ilmenite-type TiZnO3 [R-3, No. 148], biaxial ε_∥ = +1%, (0001) plane; HSEsol; computed min. direct gap 4.768 eV [expt.: unstrained TiZnO3 (R-3): band gap = 3.06 eV]
NaP3O8 [C2/m, No. 12], under uniaxial strain of -3% in the [001] direction, other dimensions fixed; r2SCAN meta-GGA; computed min. direct gap 5.465 eV
SiGe [P3m1, No. 156]; HSE06 hybrid DFT; computed min. direct gap 1.334 eV; hole eff. mass (directional harmonic avg.) 0.183 mₑ
Ag2HgSiS4 [Pmn21], -4.5% biaxial strain in the (001) plane; PBE0; computed min. direct gap 2.361 eV; median energy of optical excitations 7.373 eV
SnZrNi2O6 [R3, No. 146], spins antiparallel between neighbouring (0001) planes; SCAN; computed min. direct gap 3.035 eV
C7H3F2Bi [P21/m, No. 11]; r2SCAN+rVV10+SOC (remark: doubtful: the gap is so narrow that the bands may be crossed or inverted); computed min. direct gap 0.265 eV
ScAl2N3 [Amm2]; HSE06 hybrid DFT; computed min. direct gap 3.452 eV
SrC4O4 [I41/amd, No. 141]; HSE06 hybrid DFT; computed min. direct gap 5.646 eV
Ca4MgCdP2As2 [Cm]; r2SCANh; computed min. direct gap 2.264 eV
Bi2PbO6 [P-31m, No. 162], at a pressure of 7.5 GPa; HSE06@PBE; computed min. direct gap 1.302 eV
Cd4Hg2S3Se3 [P3m1, No. 156], at a pressure of 1 GPa; HSE06 hybrid DFT; computed min. direct gap 1.005 eV
Lu2YFr3S6 [C2/m, No. 12], at a pressure of 2 GPa; HSE06 hybrid DFT; computed min. direct gap 3.333 eV; hole eff. mass (directional harmonic avg.) 0.607 mₑ
HgZn3S2Te2 [R3m]; r2SCANh; computed min. direct gap 0.213 eV
SnC2N2Se2 [P-1], at 1 GPa; DSH; computed min. direct gap 3.356 eV
Na2LaYSe4 [P2/m]; TASK; computed min. direct gap 3.275 eV
AlAuTe2 [I-42d, No. 122]; MN12-SX; computed min. direct gap 1.225 eV
CaC2 [I4/mmm, No. 139], biaxially strained by +4.5% in the (001) plane, cell otherwise fixed; B3LYP; computed min. direct gap 4.403 eV
AlInPSb [P3m1, No. 156]; GW (G0W0@HSE06); computed min. direct gap 0.951 eV
CO2-III [Cmce], +2.25% biaxial strain in the (010) plane; HSE06+D3; computed min. direct gap 8.750 eV; E_strained − E_unstrained 0.025 meV atom⁻¹; avg. in-plane stress (+ = tension) 0.267 GPa
PtNiO4 [P-3m1, No. 164], uniaxially strained by -3% along [0001]; SCAN0; computed min. direct gap 2.513 eV
C6FI2N3O6 [C2, No. 5], at a pressure of 2 GPa; HSE06+D3; computed min. direct gap 2.852 eV
BNH2 [P43212, No. 96], at a pressure of 1.5 GPa; rVV10; computed min. direct gap 5.025 eV
Nb3Bi4LiO14 [C2/c, No. 15], +3% [001]/[010] shear strain; rev-vdW-DF2; computed min. direct gap 3.009 eV [expt.: unstrained Nb3Bi4LiO14 (C2/c): band gap = 3.0 eV]
CrLiRbO4 [P63, No. 173]; HSE06 hybrid DFT; computed min. direct gap 4.620 eV; arithmetic mean of the Voigt and Reuss shear moduli 15.92 GPa; Young's modulus (Voigt–Reuss–Hill average) 40.44 GPa; single-crystal elastic constant C11 45.08 GPa; single-crystal elastic constant C12 18.67 GPa; single-crystal elastic constant C13 19.02 GPa
tetragonal scheelite VBiO4; vdW-DF2; computed min. direct gap 2.352 eV
ZrPd2O6 [P-31m]; GGA-PBEsol; computed min. direct gap 1.136 eV
SC16 GaAs [Pa-3, No. 205]; CAM-B3LYP; computed min. direct gap 2.062 eV [expt.: GaAs (F-43m): band gap = 1.4 eV (300 K)]
Ge4Zn2O4Br3Cl [P1, No. 1], at a pressure of 8 GPa; DFT-LDA; computed min. direct gap 1.962 eV
HgMoF6 [P63/mmc]; HSEsol; computed min. direct gap 0.898 eV
BiS2 [C2/m, No. 12], uniaxially strained by -0.8% along [001]; DFT-LDA; computed min. direct gap 1.168 eV
C8H18N2O4 [C2/m, No. 12], at a pressure of 4 GPa; HSE06+D3(BJ); computed min. direct gap 6.619 eV
cotunnite HfO2 [Pnma, No. 62], biaxial ε_∥ = +1.5%, (001) plane; HSE06 hybrid DFT; computed min. direct gap 4.984 eV [expt.: unstrained HfO2 (phase not stated): smallest direct gap = 5.9 eV]